{"compound": "CO₂* → CO* + O* step on a η2-CuAl(001) slab with Al/Cu termination, Miller indices referred to axes b < c < a", "method": "rev-vdW-DF2", "O-C distance in the transition state (breaking bond) [Å]": 1.45, "magnitude of the transition state's imaginary frequency (rigid slab) [cm-1]": 82, "net Bader charge on the adsorbate in the transition state [e]": -1.62, "zero-point correction to the forward barrier [eV]": -0.04}